NbAs(110) in I41md, 4.9 Å thin film
functional: PBEsol
average nearest-neighbor distance: 2.587 angstrom
film thickness t from the outermost nuclear positions: 3.975 angstrom
minimum distance between any two atoms: 2.562 angstrom

NaBaIn2GaP4 in P-42m
functional: LDA
remark: doubtful: it includes the strain energy of another functional's geometry
energy relative to the composition-weighted average of NaBaIn3P4 and NaBaGa3P4 in their P-43m forms: -14.74 meV atom⁻¹

thortveitite-type Y2Si2O7, silicon-site germanium (GeSi), 1 out of 6
functional: PBEsol
substitution energy E_sub: 3.62 eV

W2B(101) in I4/mcm, 3.6 Å thin film
functional: PBE
surface energy σ: 3.24 J/m^2